Formula; Space group; Functional; Remark; Result; experiment
hexagonal Cu₂MgCe; P6₃/mmc; DFT (r2SCAN); the magnetic order is undecided; "largest site-resolved magnetic moment 0.87 Bohr magnetons; magnetic polarization J 0.00 T; spin polarization ratio at the Fermi energy (absolute value) 0.00 %; min(E_non-FM) − E_FM -1 meV per magnetic atom"; -
Ti4GaN2; P63/mmc; DFT (r2SCAN); the magnetic order is undecided; "largest site-resolved magnetic moment 0.21 Bohr magnetons; magnetic polarization J 0.00 T; spin polarization ratio at the Fermi energy (absolute value) 0.00 %; min(E_non-FM) − E_FM -2 meV per magnetic atom"; -
tetragonal RuU₂C₂; I4/mmm; DFT (r2SCAN); -; "largest site-resolved magnetic moment 0.88 Bohr magnetons; magnetic polarization J 0.00 T; spin polarization ratio at the Fermi energy (absolute value) 0.00 %"; -
Y5N4; P-3m1; DFT (r2SCAN); the magnetic order is undecided; "largest site-resolved magnetic moment 0.07 Bohr magnetons; magnetic polarization J 0.05 T; spin polarization ratio at the Fermi energy (absolute value) 35 %"; -
orthorhombic MnGe₂Se₄; Pnma; DFT (r2SCAN); -; "largest site-resolved magnetic moment 4.41 Bohr magnetons; magnetic polarization J 0.00 T; min(E_non-FM) − E_FM -22 meV per magnetic atom"; -
orthorhombic FeMg₁₄CaO₁₆; Pmmm; r2SCAN+U; -; "largest site-resolved magnetic moment 3.37 Bohr magnetons; magnetic polarization J 0.00 T; min(E_non-FM) − E_FM -31 meV per magnetic atom"; -
tetragonal Ga₂NiCo; P4/mmm; DFT (r2SCAN); -; "largest site-resolved magnetic moment 0.90 Bohr magnetons; magnetic polarization J 0.21 T; spin polarization ratio at the Fermi energy (absolute value) 7 %; min(E_non-FM) − E_FM 23 meV per magnetic atom"; -
full-Heusler SnMnCo₂; -; DFT (r2SCAN); -; "largest site-resolved magnetic moment 3.40 Bohr magnetons; magnetic polarization J 1.15 T; spin polarization ratio at the Fermi energy (absolute value) 29 %; min(E_non-FM) − E_FM 103 meV per magnetic atom"; "ordered moment = 3.6 μB (L2_1, for Mn); SnMnCo2 (Fm-3m): saturation magnetisation = 0.993 T (298 K, effective magnetisation, includes small anisotropy contribution; 100 nm film, ferromagnetic resonance)"
orthorhombic VScLiO₄; Imma; DFT (r2SCAN); -; "largest site-resolved magnetic moment 0.75 Bohr magnetons; magnetic polarization J 0.00 T; min(E_non-FM) − E_FM -18 meV per magnetic atom"; -
orthorhombic Pt₅Cr; Cmmm; DFT (r2SCAN); -; "largest site-resolved magnetic moment 3.00 Bohr magnetons; magnetic polarization J 0.00 T; spin polarization ratio at the Fermi energy (absolute value) 0.00 %; min(E_non-FM) − E_FM -26 meV per magnetic atom"; -
rhombohedral Ga₂Co₄FeV; R-3m; DFT (r2SCAN); the magnetic order is undecided; "largest site-resolved magnetic moment 3.08 Bohr magnetons; magnetic polarization J 0.00 T; spin polarization ratio at the Fermi energy (absolute value) 0.00 %; min(E_non-FM) − E_FM -1 meV per magnetic atom"; -
tetragonal V₄CaO₉; P4/n; r2SCAN+U; the magnetic order is undecided; "largest site-resolved magnetic moment 0.70 Bohr magnetons; magnetic polarization J 0.00 T; min(E_non-FM) − E_FM -3 meV per magnetic atom"; -
cubic Cr₂MgTe₄; Fd-3m; DFT (r2SCAN); -; "largest site-resolved magnetic moment 3.19 Bohr magnetons; magnetic polarization J 0.36 T; min(E_non-FM) − E_FM 18 meV per magnetic atom"; -
triclinic FeBiLi₄Te₂O₁₂; P1; DFT (r2SCAN); -; "largest site-resolved magnetic moment 3.88 Bohr magnetons; magnetic polarization J 0.00 T; min(E_non-FM) − E_FM -18 meV per magnetic atom"; -
tetragonal TcCr₈; I4/mmm; DFT (r2SCAN); -; "largest site-resolved magnetic moment 2.43 Bohr magnetons; magnetic polarization J 0.00 T; spin polarization ratio at the Fermi energy (absolute value) 0.00 %; min(E_non-FM) − E_FM -234 meV per magnetic atom"; -
LaFeAl4; Pmma; DFT (r2SCAN); -; "largest site-resolved magnetic moment 1.60 Bohr magnetons; magnetic polarization J 0.00 T; spin polarization ratio at the Fermi energy (absolute value) 0.00 %; min(E_non-FM) − E_FM -65 meV per magnetic atom"; -
rhombohedral Cr₃ScMg₂Se₈; R-3m; DFT (r2SCAN); -; "largest site-resolved magnetic moment 2.95 Bohr magnetons; magnetic polarization J 0.00 T; min(E_non-FM) − E_FM -2 meV per magnetic atom"; -
KOsF6; R-3; DFT (r2SCAN); -; "largest site-resolved magnetic moment 1.42 Bohr magnetons; magnetic polarization J 0.00 T; min(E_non-FM) − E_FM -1 meV per magnetic atom"; -
Ba4UN4; C2/m; DFT (r2SCAN); the magnetic order is undecided; "largest site-resolved magnetic moment 0.05 Bohr magnetons; magnetic polarization J 0.02 T; spin polarization ratio at the Fermi energy (absolute value) 22 %"; -
La5V2O12; C2; r2SCAN+U; the magnetic order is undecided; "largest site-resolved magnetic moment 0.75 Bohr magnetons; magnetic polarization J 0.04 T; min(E_non-FM) − E_FM 0.0 meV per magnetic atom"; -
Lu3MgC; Pm-3m; DFT (r2SCAN); -; "largest site-resolved magnetic moment 0.19 Bohr magnetons; magnetic polarization J 0.10 T; spin polarization ratio at the Fermi energy (absolute value) 35 %"; -
orthorhombic Co₆Ge₂B; Amm2; DFT (r2SCAN); -; "largest site-resolved magnetic moment 1.49 Bohr magnetons; magnetic polarization J 0.00 T; spin polarization ratio at the Fermi energy (absolute value) 0.00 %; min(E_non-FM) − E_FM -11 meV per magnetic atom"; -
orthorhombic Ru₃Ni₃Ta₂; Pmmm; DFT (r2SCAN); the magnetic order is undecided; "largest site-resolved magnetic moment 0.18 Bohr magnetons; magnetic polarization J 0.05 T; spin polarization ratio at the Fermi energy (absolute value) 1 %; min(E_non-FM) − E_FM 1 meV per magnetic atom"; -
monoclinic Mo₂Y₅O₁₂; C2/m; DFT (r2SCAN); the magnetic order is undecided; "largest site-resolved magnetic moment 0.20 Bohr magnetons; magnetic polarization J 0.05 T; min(E_non-FM) − E_FM 0.0 meV per magnetic atom"; -
rhombohedral Pd₄Rb₃F₁₂; R-3m; DFT (r2SCAN); -; "largest site-resolved magnetic moment 1.16 Bohr magnetons; magnetic polarization J 0.02 T; spin polarization ratio at the Fermi energy (absolute value) 55 %"; -
tetragonal BaGdCuO₅B; P4bm; DFT (r2SCAN); the magnetic order is undecided; "largest site-resolved magnetic moment 6.90 Bohr magnetons; magnetic polarization J 0.00 T; min(E_non-FM) − E_FM -40 meV per magnetic atom"; -
orthorhombic Ru₃TiO₈; Immm; DFT (r2SCAN); the magnetic order is undecided; "largest site-resolved magnetic moment 1.03 Bohr magnetons; magnetic polarization J 0.00 T; spin polarization ratio at the Fermi energy (absolute value) 0.00 %"; -
tetragonal Sn₄PdCo; P4/mmm; DFT (r2SCAN); the magnetic order is undecided; "largest site-resolved magnetic moment 0.42 Bohr magnetons; magnetic polarization J 0.00 T; spin polarization ratio at the Fermi energy (absolute value) 0.00 %; min(E_non-FM) − E_FM -1 meV per magnetic atom"; -
trigonal AlCo₃Fe₂; P-3m1; DFT (r2SCAN); -; "largest site-resolved magnetic moment 3.00 Bohr magnetons; magnetic polarization J 1.70 T; spin polarization ratio at the Fermi energy (absolute value) 100 %; min(E_non-FM) − E_FM 142 meV per magnetic atom"; -
tetragonal iron(II) aluminate; I4₁/amd; r2SCAN+U; -; "largest site-resolved magnetic moment 3.31 Bohr magnetons; magnetic polarization J 0.00 T; min(E_non-FM) − E_FM -15 meV per magnetic atom"; -
tetragonal TiHf₂Te₂; I4/mmm; optB86b-vdW; the magnetic order is undecided; "largest site-resolved magnetic moment 0.46 Bohr magnetons; magnetic polarization J 0.00 T; spin polarization ratio at the Fermi energy (absolute value) 0.00 %; min(E_non-FM) − E_FM -4 meV per magnetic atom"; -
VCrAs2; Pmc21; DFT (r2SCAN); -; "largest site-resolved magnetic moment 2.81 Bohr magnetons; magnetic polarization J 0.00 T; spin polarization ratio at the Fermi energy (absolute value) 0.00 %; min(E_non-FM) − E_FM -74 meV per magnetic atom"; -